1. K4Na4SiGe3As8 (space group C2), -3.6% biaxial strain in the (001) plane: PBEsol+D3 (remark: doubtful) m_h* (harmonic average over directions) 1.152 mₑ